## 2D SnTe (monolayer, SnS prototype), biaxial strain of +1%, optimized from a polar starting geometry
r²SCAN+rVV10 results
remark: not checked against measurements
armchair lattice constant: 4.651 Å
unit-cell length along the zig-zag direction: 4.546 Å
separation of the two outermost atomic planes: 3.00 Å
in-plane polar displacement of the cations along the armchair (AC) direction: 0.269 Å
in-plane 2D polarization: 249 pC/m
metal-ion effective charge averaged over its polar off-centering: 6.1 e

## an SnS-type monolayer of GeS, at +4% strain along the armchair axis with the other axis held, relaxed from a polar start
r2SCAN results
remark: not checked against measurements
armchair lattice constant: 4.878 Å
unit-cell length along the zig-zag direction: 3.535 Å
separation of the two outermost atomic planes: 2.59 Å
in-plane polar displacement of the cations along the armchair (AC) direction: 0.836 Å
in-plane 2D polarization: 569 pC/m
metal-ion effective charge averaged over its polar off-centering: 3.7 e

## 2D SnSe (monolayer, SnS prototype), strained by -2% along zigzag and clamped along armchair, atoms relaxed from a polar structure
LDA results
remark: not checked against measurements; it has no polar well
armchair lattice constant: 4.197 Å
unit-cell length along the zig-zag direction: 4.114 Å
separation of the two outermost atomic planes: 2.73 Å
in-plane polar displacement of the cations along the armchair (AC) direction: -0.002 Å
armchair 2D stress σ$_{ac}$ (positive = tensile): -0.73 N/m
zigzag 2D stress σ$_{zig}$ (positive = tensile): -1.18 N/m

## an SnS-type monolayer of SnS, at -1% biaxial strain, relaxed from a polar start
PBEsol results
remark: not checked against measurements
armchair lattice constant: 4.047 Å
unit-cell length along the zig-zag direction: 4.004 Å
separation of the two outermost atomic planes: 2.89 Å
in-plane polar displacement of the cations along the armchair (AC) direction: 0.086 Å
in-plane 2D polarization: 85 pC/m
metal-ion effective charge averaged over its polar off-centering: 5.0 e

## 2D GeSe (monolayer, SnS prototype), strained by +2% along zigzag and clamped along armchair, atoms relaxed from a polar structure
LDA results
remark: not checked against measurements
armchair lattice constant: 4.026 Å
unit-cell length along the zig-zag direction: 3.991 Å
separation of the two outermost atomic planes: 2.61 Å
in-plane polar displacement of the cations along the armchair (AC) direction: 0.247 Å
in-plane 2D polarization: 276 pC/m
metal-ion effective charge averaged over its polar off-centering: 5.6 e